Ru_2/β-Si₃N₄(0001) (bare surface), best structure from the search, no reaction with the substrate; HSE06+D3(BJ)//r2SCAN+rVV10 (remark: the same calculation in r2SCAN+rVV10 missed its lab check; the program warned about an electronic state; the surface is metastable, as it has a lower form); island binding energy per atom with respect to well-separated adatoms (> 0 if bound): -0.14 eV; E_detach (one atom to an isolated adatom): -0.27 eV; energy released per atom on forming the adsorbed cluster from free gas-phase atoms (positive if exothermic): 4.96 eV
SiH2 adsorbed on bare Mo(110), coverage 0.89 per nm², intact; vdW-DF2 (remark: the same calculation in r2SCAN+rVV10 missed its lab check; at best metastable, as a reacted form is lower in r2SCAN+rVV10); ΔE_ads (negative means binding): -3.33 eV
(1̄11)-oriented monoclinic HfO₂ after surface hydroxylation (2.3 × 10¹⁴ terminal and 2.3 × 10¹⁴ bridging OH groups/cm²), O atom (in C5H13O2Si; bonded to C and Si, and to Hf of the surface; one of 2 alike) of the adsorbed product of the step O-H* + Si(nPr)(OMe)3 → O-Si(nPr)(OMe)2* + MeOH, adsorbate coverage of 0.76 per nm²; HSE06 ΔSCF on r2SCAN+rVV10 geometries (remark: not checked against measurements; the product may have lower forms); core-level O 1s binding-energy shift (relative to O bonded to C and Si in gaseous Si(nPr)(OMe)3): -0.49 eV
gas-phase abstraction Mo((CH3)3CN)2(N(CH3)2)2 + H → Mo(CH3C(CH2)(CH3)N)((CH3)3CN)(N(CH3)2)2 + H2; ωB97X-D3(BJ); C–H interatomic distance for the bond that reacts in the first reactant: 1.10 Å; C-H Mayer BO (reacting bond, reactant 1): 0.97; Mo partial charge in the first reactant (Hirshfeld scheme): 0.76 e; Hirshfeld atomic charge of the carbon at the reaction centre in the first reactant: -0.12 e
loss of one H atom from adsorbed CH₃CH₂CH₃ to the Al/Ir-terminated IrAl(110) surface, leaving CH₃CH₂CH₂* and H*; optB88-vdW//rev-vdW-DF2 (remark: the same calculation in rev-vdW-DF2 missed its lab check); activation energy (Ea) relative to the adsorbed reactant state: 0.79 eV; transition-state energy relative to the gas-phase reactant: 0.38 eV
TiBr₄ on an unpassivated Si(100) wafer surface, p(2×2) with buckled dimers, non-dissociative adsorption, θ = 0.85 nm⁻²; r2SCAN+rVV10 (remark: partly dissociated, with a bond stretched by over 18%; the gap nearly closes, so it's sensitive to the cell and method; at best metastable, as a reacted form is lower in r2SCAN+rVV10); adsorption-induced change in vacuum level, ΔE_vac: -0.17 eV; magnitude of the net Hirshfeld spin moment on the adsorbate: 1.06 μB
Ge DB (Si3≡Ge•) near the relaxed-Si₀.₇₅Ge₀.₂₅(001)/SiO₂ interface, depth in Si₀.₇₅Ge₀.₂₅ = 0.6 Å, relative to interface 2; HSE06 (remark: one site in one model); spin-only total magnetic moment of the supercell, charge state 0: 1 μB; Ge–Si bond length, the shortest bond of the Ge atom, in charge state 0: 2.344 Å; net atomic charge on the Ge atom from IAO population analysis, charge state 0: -0.09 e; highest Hirshfeld atomic spin density, on Ge, q = 0: 0.59 μB
low-density amorphous InGaZnO₄ (4.75 g/cm³), O atom (bonded to 2 Ga and 1 Zn; 3.17 Å from the defect) at an O vacancy holding two H (charge +2; as one H on metal and a hydroxyl; the missing O was bonded to 1 In, 1 Ga and 1 Zn; nearest metals Ga at 1.8 Å, In at 2.1 Å, Zn at 2.6 Å, Ga at 3.1 Å and Zn at 3.8 Å); r²SCAN (remark: such values missed their lab check; a learned potential made the glass); ¹⁷O quadrupolar coupling constant C_Q: 4.85 MHz; electric field gradient asymmetry parameter: 0.36